When Ga2PAs (Pmc21) (+1.2% uniaxial strain along [010]) is calculated with MACE-MPA-0 (machine-learned potential), the volume is 22 Å³/atom.
When Cr₂MoO₉ (Cmmm) is calculated with PBE, the density of states within about 0.4 eV of the Fermi level is 0.370 states/eV per atom.